Simulation summary

[r²SCAN] Ba₄ZrSnO₈ (space group Cmmm) (remark: doubtful): hole effective mass (harmonic mean over directions) = 1.978 m_e
[GGA-PBEsol] InNbO₄ (space group I4̄m2): softest optical mode frequency at q = 0 (negative if unstable) = 73.88 1/cm, Tr(κL)/3 at 300 K = 4.025 W m⁻¹ K⁻¹, phonon thermal conductivity perpendicular to the c-axis at 300 K = 5.313 W m⁻¹ K⁻¹, lattice thermal conductivity κL along c at 300 K = 1.450 W m⁻¹ K⁻¹, directionally averaged lattice thermal conductivity at 300 K without isotope scattering = 4.026 W m⁻¹ K⁻¹
[PET-MAD-S 1.6 (machine-learned potential)] ordered Mg₀.₄Cd₀.₆Se₀.₂Te₀.₈ (space group R3m), +2.4% biaxial strain in the (10-10) plane, other dimensions held: softest optical mode frequency at q = 0 (negative if unstable) = 22.29 1/cm
[GGA-PBEsol] CdGaBiTe (space group R3m): formation energy from the elements = -0.14 eV atom⁻¹
[PBEsol+D3(BJ)] Sn2PbSi (space group P-6m2): density of states N(E) averaged over approximately EF ± 0.2 eV = 0.211 states/eV per atom
[GGA-PBEsol] RuTeSe (space group Pmn2₁): K0 = 134 GPa
[GFN1-xTB (tight binding)] Ga4PAs2Sb (space group R3m): K0 = 59 GPa
[PBEsol+U+SOC] Mo₂N (space group R3̄m): density of states N(E) averaged over approximately EF ± 0.2 eV = 0.566 states/eV per atom
[DD-RSH-CAM] CrF₆ (space group R3̄): calculated minimum direct band gap = 5.708 eV
[r²SCAN] Au₂SiS₃ (space group Cc): softest optical mode frequency at q = 0 (negative if unstable) = 27.68 1/cm, average high-frequency dielectric constant = 7.153, n_avg (long-wavelength limit, mean over directions) = 2.675
[SevenNet-l3i5+D3(BJ) (machine-learned potential)] Cs₄TlCl₅ (space group I4): K0 = 12 GPa
[MS2] IrAl₅ (space group Pmmm), +1.6% biaxial strain in the (010) plane: density of states N(E) averaged over approximately EF ± 0.2 eV = 0.355 states/eV per atom
[r²SCAN] CdIn₂GeSbAs₃ (space group Cm): a-axis lattice constant = 8.711 angstrom, b lattice parameter = 8.717 angstrom, length of lattice vector c = 7.369 angstrom, mass per unit volume = 5.560 g/cm3, mean nearest-neighbor separation = 2.549 angstrom, interaxial angle β in the conventional cell = 125.6 degrees
[LDA (VWN)] HfVN₂ (space group P6̄), on the lattice of NbVN2: density of states N(E) averaged over approximately EF ± 0.4 eV = 0.581 states/eV per atom
[LDA (VWN)] cubic KTaO₃: calculated bandgap = 2.07 eV [lab value: band gap 3.5 eV (n-type)]
[r²SCAN] CaGeTe2 (space group P4/mmm): cell volume per atom = 29.9 A^3/atom